Calculated properties

Within r2SCAN+U and PBEsol+U, cubic Co3MnSe4 (P-43m, cubic) is found to have a largest longitudinal e of 0.26 C/m², a largest longitudinal d of 6.1 pC/N, a largest shear d of 10.5 pC/N, a size of hydrostatic d of 0.0 pC/N, a largest longitudinal g of 63.2 mV m/N and a largest thickness coupling k2 of 1.2 %. Within r2SCAN+U, trigonal ZnNiMnF6 (P-31c, trigonal) is found to have a rms displacement along one axis at 0 K (Zn) of 0.043 Å, a rms displacement along one axis at 0 K (Ni) of 0.041 Å, a rms displacement along one axis at 0 K (Mn) of 0.044 Å and a rms displacement along one axis at 0 K (F) of 0.062 Å.